First-principles data

HSE06 run on Pt₂Si₃ [P6₃/mmc, #194], +3% (101̄0) biaxial strain, out-of-plane dimension fixed finished: computed band gap = 0.00 eV
r2SCAN run on Sn₂CoCu₄Ag [Pmm2, #25], +2% (010) biaxial strain, out-of-plane dimension fixed finished: computed band gap = 0.00 eV
PBEsol+D3(BJ) run on bismuth-I, uniaxial [112̄0] strain of +1.5%, laterally clamped finished: computed band gap = 0.00 eV [expt.: unstrained Bi (R-3m): smallest direct gap = 0.01 eV (semimetal, gap at L point, approximate)]
mBEEF run on Pb3HgS2Se2 [R3m] finished: computed band gap = 0.56 eV
HSE06 run on Al2Ti2O7 [C2/m] finished: computed band gap = 4.69 eV
LDA run on Nb₃TiS₄Se₄ [P3m1, #156] finished: computed band gap = 0.00 eV
HSE06 run on VMgF₆ [C2/m, #12], (100)-plane biaxial strain: -1% finished: computed band gap = 2.96 eV
r2SCAN run on Sc₂CuInO₄ [P6̄m2, #187] finished: computed band gap = 0.00 eV